Calculations on an O atom (neighbours Ga at 1.82 Å (which has 3 O), Zn at 1.96 Å (4 O), In at 2.06 Å (4 O); 2.75 Å from the defect) at an O vacancy holding one H (charge 0; as H on metal; the missing O was bonded to 2 In and 1 Ga; nearest metals Ga at 1.8 Å, In at 2.2 Å, In at 2.4 Å, Ga at 3.3 Å and Zn at 3.3 Å) in low-density amorphous InGaZnO4 (4.75 g/cm³) with r²SCAN (remark: not checked against measurements; a learned potential made the glass; it may ionize in a larger cell; this form is never the stable one in HSE06) yield a contact hyperfine parameter for O-17 of -66.6 MHz, a smallest-magnitude principal component of the oxygen-17 hyperfine interaction of -60.3 MHz, a ¹⁷O hyperfine principal value (intermediate in magnitude) of -61.0 MHz and a principal ¹⁷O hyperfine coupling constant of largest magnitude of -78.6 MHz.